compound & case & functional & remark & result \\
\hline
a-SiO$_{2}$ surface, OH coverage 4.1 nm⁻² & etch step (*O)SiF3 + H2O(g) → *OH + SiF3(OH)(g) (H2O breaking the last Si-O back bond; once the site has reacted with 1 HF), Si site with initial d(Si–F) = 1.56, 1.57, 1.57 Å and d(Si–O) = 1.59 Å, 1.45 nm² supercell & ωB97M-V//r²SCAN+rVV10 & r2SCAN+rVV10 missed its lab check on barriers; a higher saddle may lie on the way; one patch of a glass that a learned potential made; one site of one small amorphous model; the surface is metastable, as it has a lower form & activation barrier (from the adsorbed state) 1.32 eV; transition-state energy (relative to the separated reactants) 0.57 eV; reverse barrier (from the adsorbed products) 1.15 eV \\
H-terminated Si(110) (one H per top-layer Si atom) & reaction BuSH → SBu* + H* (by S-H scission, opening one of the surface's Si-Si bonds; BuSH = butanethiol), A = 1.25 nm² per cell & optB88-vdW//r²SCAN+rVV10 & r2SCAN+rVV10 missed its lab check on barriers & activation barrier (from the adsorbed state) 1.62 eV; transition-state energy (relative to the separated reactants) 1.10 eV \\